Simulation summary

Crystal, Symmetry, Case, Method, Result
AlCo₂Si₂, P3̄m1, -, GGA-PBEsol, average DOS within approximately ±0.2 eV of the Fermi level 0.294 states/eV per atom; VRH shear modulus G 107.0 GPa; Young's modulus E in the Hill approximation 271.0 GPa; elastic modulus C11 333.2 GPa; elastic modulus C12 101.4 GPa; elastic modulus C13 112.5 GPa
Co₂RuW, I4̄m2, -, PBEsol+SOC, average DOS within approximately ±0.2 eV of the Fermi level 1.111 states/eV per atom; max. atomic spin moment ms 0.978 Bohr magnetons; maximum absolute local orbital moment 0.080 Bohr magnetons
FePt2Ni, P4/mmm, -, HSE06 hybrid DFT, average DOS within approximately ±0.2 eV of the Fermi level 0.246 states/eV per atom; degree of spin polarisation around EF -36.52 %; max. atomic spin moment ms 3.751 Bohr magnetons
Ca2PtAuN, P4/mmm, on the lattice of Ca2NiAuN, r2SCAN meta-GGA, "average DOS within approximately ±0.2 eV of the Fermi level 0.290 states/eV per atom; ħω_p (directional average) 5.157 eV; ωp (basal plane) 4.235 eV; Drude plasma frequency for light polarized along c 6.628 eV; (ρλ)_avg over directions 14.46 10⁻¹⁶ Ω m²; bulk resistivity × MFP, basal plane 21.04 10⁻¹⁶ Ω m²"